- freestanding corundum-type Ga2O3 (α phase, R-3c) nanosheet with (11-20) faces and a thickness of 6 cation layers, hkl in the 5.0 × 5.0 × 13.4 Å cell setting, 2 H2O/39 Å² adsorbed on each face: one-shot HSE06 on r2SCAN+rVV10 orbitals and geometries (remark: not checked against measurements; sensitive to the arrangement of H) ionization energy shift with respect to the bare film (referenced to the bulk band edge, average of both faces) -1.77 eV
- wurtzite GaN co-doped with Zn (33.3% of cation sites) and Nb (16.7% of cation sites), zero stress, one Ga24Zn16Nb8N48 special quasirandom structure (SQS), single-domain: PBEsol (remark: not checked against measurements) elastic modulus C11 265 GPa, elastic modulus C12 125 GPa, elastic modulus C13 101 GPa, elastic modulus C33 238 GPa, elastic modulus C44 63 GPa